Simulation summary

| compound | symmetry | method | remark | result | measured |
|---|---|---|---|---|---|
| cubic Fr2HoAgBr6 | #225 | HSE06 | 4f levels left out | calculated minimum direct band gap 4.97 eV; calculated energy gap including spin-orbit interaction 4.39 eV; calculated smallest same-k valence-to-conduction gap with SOC 4.89 eV | - |
| Ni7Sn | Fm-3m | r²SCAN | - | average Ni Bader charge -0.08 e; average Sn Bader charge 0.57 e | - |
| tetragonal NiRh3Ga2 | #123 | r²SCAN | - | slope of ln(magnetic moment) vs. ln(volume) 0.67; bulk modulus 218 GPa | - |
| tetragonal Sc5Ir4Al | #123 | r²SCAN | - | average volume per atom 17.1 Å³/atom | - |
| monoclinic BaRu2O8 | #12 | r²SCAN | - | Ru local moment 0.39 μB | - |
| monoclinic FeRh2Se4 | #12 | r²SCAN | - | largest sphere-integrated spin magnetic moment 3.25 μB | - |
| CuMnTe4 | P21/c | r2SCAN+rVV10 | - | abs(CQ) for Mn 7.13 MHz; max. NQR freq. (Mn) 1.91 MHz | - |
| SrCuSb | P63/mmc | HSE06 | - | calculated minimum direct band gap 0.99 eV; calculated energy gap including spin-orbit interaction 0.22 eV; calculated smallest same-k valence-to-conduction gap with SOC 0.81 eV | - |
| orthorhombic LaCm3O4Br4 | #38 | r2SCAN+rVV10 | - | hole eff. mass (a direction) 4.8 mₑ; hole effective mass along [010] 15 mₑ | - |
| orthorhombic CoPt2Zn8 | #71 | r²SCAN | - | E_f -0.30 eV/atom | - |
| orthorhombic Sc2Zr5In | #38 | r²SCAN | - | magnetic moment 0.00 μB per atom | - |
| full-Heusler Ni2ZrSn | - | r²SCAN | - | elastic shear modulus 54.1 GPa; modulus of elasticity in tension 146 GPa; transverse contraction ratio 0.35; density 8.85 g/cm^3; bulk modulus 162 GPa; elastic anisotropy index Aᵁ 0.95 | density = 8.82 g/cm³ (MnCu2Al type (Heusler), X-ray density, X-ray powder diffraction) |